Simulation summary

Formula & System & Theory & Remark & Result \\
\hline
thermal ALD of CuAl on Al/Cu-terminated η2-CuAl(001) (axes b < c < a) from Cu(hfac)(cod), then Al(CH3)3 & doses: 10 Pa for 2 s then 100 Pa for 10 s, with 5 s purges, cod: 1,5-cyclooctadiene, hfac: hexafluoroacetylacetonate & a mean-field microkinetic model on r2SCAN+rVV10//rev-vdW-DF2 (worse than guessing on published processes) & this model missed its lab check; the precursor already loosens a ligand as it lands; the model has no sink for the precursor's carbon, so any that stays limits growth; saturation is unsure, as dense layers rebuild the surface; no growth of CuAl, with solid Al2O3 favoured; that may be false, as this functional puts deposition too far uphill & net areal density of Al atoms added per cycle at 100 °C 0.00 atoms/nm²; net areal density of Cu atoms added per cycle at 100 °C 0.00 atoms/nm²; net areal density of Al atoms added per cycle at 200 °C 0.00 atoms/nm²; net areal density of Cu atoms added per cycle at 200 °C 0.00 atoms/nm² \\
(001) SnF$_4$ & top Sn atom (originally bonded to 6 F) carrying 4 OH (the surface has 4 F fewer), 1.65 nm² cell & r2SCAN+rVV10 & a state is an ion pair, not a neutral adsorbed molecule & Bader charge on Sn 2.74 e; total net charge on the ligands (Bader) -2.48 e; outward displacement of the Sn atom 0.22 angstrom; number of remaining Sn–surface bonds 0 \\